Ag3NbS4 [No. 217] | PET-OMAD-S (machine-learned potential) (remark: doubtful: the cell is unstable against strain in DFT) | elastic modulus C11: 21.19 GPa | elastic modulus C12: 86.12 GPa | elastic modulus C44: 5.99 GPa
Co4FeNi3 [No. 229] | MEAM (force field) (remark: doubtful: the cell is unstable against strain in DFT) | elastic modulus C11: 177.2 GPa | elastic modulus C12: 217.3 GPa | elastic modulus C44: 145.5 GPa
RuCuIr2 [No. 225] | DFT (PBEsol) (remark: doubtful: the cell is unstable against strain in DFT) | elastic modulus C11: 117.8 GPa | elastic modulus C12: 368.1 GPa | elastic modulus C44: 132.1 GPa
MgMoO4 [I41/amd] | PET-OMat-S (machine-learned potential) | elastic modulus C11: 75.31 GPa | elastic modulus C12: 172.9 GPa | elastic modulus C13: 66.77 GPa | elastic modulus C33: 87.50 GPa | elastic modulus C44: -5.04 GPa
EuY2O4I [No. 123] | MACE-MPA-0 (machine-learned potential) | elastic modulus C11: 173.1 GPa | elastic modulus C12: 59.01 GPa | elastic modulus C13: 24.07 GPa | elastic modulus C33: 95.26 GPa | elastic modulus C44: -9.47 GPa
CdZn2Ga [No. 123] | PET-MAD-S 1.6 (machine-learned potential) | elastic modulus C11: 55.39 GPa | elastic modulus C12: 64.92 GPa | elastic modulus C13: 60.82 GPa | elastic modulus C33: 139.7 GPa | elastic modulus C44: 12.36 GPa
Pb2SiO4 [No. 139] | WC (remark: doubtful: the cell is unstable against strain in DFT) | elastic modulus C11: 190.9 GPa | elastic modulus C12: 104.6 GPa | elastic modulus C13: 63.35 GPa | elastic modulus C33: 108.9 GPa | elastic modulus C44: -9.90 GPa | VRH shear modulus G: 27.89 GPa
BiAg2GaS4 [No. 82] | MACE-MPA-0 (machine-learned potential) (remark: doubtful: the cell is unstable against strain in DFT) | elastic modulus C11: 52.04 GPa | elastic modulus C12: 40.49 GPa | elastic modulus C13: 40.62 GPa | elastic modulus C33: 51.40 GPa | elastic modulus C44: -5.63 GPa
Cd5Ag [No. 123] | MACE-MPA-0 (machine-learned potential) | elastic modulus C11: 50.11 GPa | elastic modulus C12: 43.30 GPa | elastic modulus C13: 35.70 GPa | elastic modulus C33: 55.46 GPa | elastic modulus C44: -4.21 GPa
ZrCu2Sn2 [I4/mmm] | MACE-MPA-0 (machine-learned potential) | elastic modulus C11: 78.35 GPa | elastic modulus C12: 114.2 GPa | elastic modulus C13: 89.35 GPa | elastic modulus C33: 127.2 GPa | elastic modulus C44: 9.71 GPa
Rb2HgGeSe4 [I-4] | PET-OMAD-S (machine-learned potential) (remark: doubtful: the cell is unstable against strain in DFT) | elastic modulus C11: 41.17 GPa | elastic modulus C12: 25.39 GPa | elastic modulus C13: 14.53 GPa | elastic modulus C33: 20.39 GPa | elastic modulus C44: 6.84 GPa
Mo2Ru3 [I4/mmm] | DFT (PBEsol) (remark: doubtful: the cell is unstable against strain in DFT) | elastic modulus C11: 236.8 GPa | elastic modulus C12: 417.6 GPa | elastic modulus C13: 215.1 GPa | elastic modulus C33: 353.4 GPa | elastic modulus C44: 103.3 GPa
TaGe [No. 187] | DFT (PBEsol) (remark: doubtful: the cell is unstable against strain in DFT) | elastic modulus C11: 163.0 GPa | elastic modulus C12: 206.5 GPa | elastic modulus C13: 156.8 GPa | elastic modulus C33: 326.4 GPa | elastic modulus C44: 126.8 GPa
Zr5Pt3 [No. 115] | EAM (force field) | elastic modulus C11: 215.3 GPa | elastic modulus C12: 75.41 GPa | elastic modulus C13: 87.54 GPa | elastic modulus C33: 230.9 GPa | elastic modulus C44: 7.29 GPa
Cd2PbS2Te [No. 119] | DFT (PBEsol) (remark: doubtful: the cell is unstable against strain in DFT) | elastic modulus C11: 61.64 GPa | elastic modulus C12: 32.79 GPa | elastic modulus C13: 41.53 GPa | elastic modulus C33: 55.92 GPa | elastic modulus C44: -211.9 GPa
Ta2CrFe [No. 123] | SevenNet-0 (machine-learned potential) | elastic modulus C11: 365.7 GPa | elastic modulus C12: 189.3 GPa | elastic modulus C13: 186.4 GPa | elastic modulus C33: 348.2 GPa | elastic modulus C44: -3.82 GPa